Simulation summary

Formula & Case & Functional & Remark & Vertical trap level above EV of monolayer WS2 for charge +2 to +1 [eV] & Lattice relaxation energy following the vertical +2 → +1 transition [eV] & Vertical trap level above EV of monolayer WS2 for charge +1 to +2 [eV] & Lattice relaxation energy following the vertical +1 → +2 transition [eV] & 1D configuration coordinate offset ΔQ, charge states +2/+1 [amu^½ Å] \\
\hline
W on Hf's site near the interface of amorphous HfO2 on monolayer WS2 & 5.7 Å into the amorphous HfO2 from interface 1, at a site bonded to 6 O & HSE06+D3(BJ) & one site in one model; this method missed its lab check & 2.57 & 0.95 & 0.57 & 1.05 & 4.6 \\